When YTi2N3 (I4/mmm, no. 139) (+2% biaxial strain in the (001) plane) is calculated with r2SCAN, the energy relative to the unstrained cell is 12.39 meV/atom and the mean in-plane stress, positive in tension is 8.738 GPa.
When V2WSi6 (C222, no. 21) (-1% uniaxial strain along [001]) is calculated with MACE-MPA-0 (machine-learned potential), the energy relative to the unstrained cell is 1.722 meV/atom and the uniaxial stress, positive in tension is -4.333 GPa.